PBEsol gives Ag replacing Pt in PtSr3 in No. 149 (1 in 6) a near-Fermi-level density of states (DOS, window half-width ≈ 0.4 eV) of 0.653 states/eV per atom.

WC gives AgPt3Sr2Ge4 in No. 21 a near-Fermi-level density of states (DOS, window half-width ≈ 0.4 eV) of 0.465 states/eV per atom.

HSE06 gives the neutral Mg self-interstitial in Al3Mg9Ba in No. 2 (26-atom cell) a near-Fermi-level density of states (DOS, window half-width ≈ 0.4 eV) of 0.328 states/eV per atom.

PBEsol predicts that a neutral Ag vacancy (site 3 of 5) in PdAu3Ag5Sn3 in P3m1 (48-atom cell) has a near-Fermi-level density of states (DOS, window half-width ≈ 0.4 eV) of 0.344 states/eV per atom.

vdW-DF3-opt1 predicts that neutral interstitial C in AgAuZr2 in No. 99 (32-atom cell) has a near-Fermi-level density of states (DOS, window half-width ≈ 0.4 eV) of 0.594 states/eV per atom.

r2SCAN+rVV10 predicts that ordered Hf0.75Zr0.25CoNiIn in No. 215 has a near-Fermi-level density of states (DOS, window half-width ≈ 0.4 eV) of 0.289 states/eV per atom, an electron spin polarization in an energy window around E_F of 32.03 % and a largest single-site spin moment (m_max) of 1.575 Bohr magnetons.

HSEsol predicts that Mn3Si in Fm-3m (remark: doubtful: the run may have ended in a false, metastable or unconverged electronic or spin state) has a near-Fermi-level density of states (DOS, window half-width ≈ 0.4 eV) of 0.317 states/eV per atom, an electron spin polarization in an energy window around E_F of -90.75 % and a largest single-site spin moment (m_max) of 1.166 Bohr magnetons. When it is measured, the ordered moment is 1.7 μB (DO3, for Mn, B site, neutron diffraction).

LDA predicts that Al replacing Mg (site 1 of 3) in Ga6ZnMg5 in No. 71 (1 in 15) has a near-Fermi-level density of states (DOS, window half-width ≈ 0.4 eV) of 0.346 states/eV per atom.

HSE06 predicts that a neutral vacancy on the Hf sublattice in Ni4TiHf2Ge4 in No. 71 (33-atom cell) has a near-Fermi-level density of states (DOS, window half-width ≈ 0.4 eV) of 0.364 states/eV per atom.

rev-vdW-DF2 gives ZnCuLa4 in No. 123 a near-Fermi-level density of states (DOS, window half-width ≈ 0.4 eV) of 1.194 states/eV per atom.

LDA predicts that WVC2 in No. 123 has a near-Fermi-level density of states (DOS, window half-width ≈ 0.4 eV) of 0.567 states/eV per atom.

HSE06 gives Ta substituting for Nb (site 3 of 3) in Nb3WS8 in Cm (1 in 12) a near-Fermi-level density of states (DOS, window half-width ≈ 0.4 eV) of 0.447 states/eV per atom.